First-principles data

[r2SCAN+rVV10 with HSE06 band edges] CsBr(110) on top of Cu2O(110): valence band offset Ev(CsBr) − Ev(Cu2O) = -2.35 eV, conduction band offset Ec(CsBr) − Ec(Cu2O) = 1.27 eV
[r2SCAN+rVV10 with HSE06 band edges] InP(100) on top of Cu2ZnSnSe4(001), lattice match 2: valence band offset Ev(InP) − Ev(Cu2ZnSnSe4) = -0.360 eV, conduction band offset Ec(InP) − Ec(Cu2ZnSnSe4) = 0.259 eV
[r2SCAN+rVV10 with HSE06 band edges] hexagonal CdS(11-20) on top of Nb2O5(111): valence band offset Ev(CdS) − Ev(Nb2O5) = 1.34 eV, conduction band offset Ec(CdS) − Ec(Nb2O5) = -0.574 eV
[r2SCAN+rVV10 with HSE06 band edges] ScN(100) on top of MgSiN2(010): valence band offset Ev(ScN) − Ev(MgSiN2) = 1.39 eV, conduction band offset Ec(ScN) − Ec(MgSiN2) = -3.27 eV